Calculated properties

With EAM (force field), we obtain for monoclinic Mo3Ag in P2/m a bulk modulus of 186 GPa.
Calculations on monoclinic HfTi2V3N6 in C2/m with PET-OMAD-S (machine-learned potential) yield a bulk modulus of 276 GPa.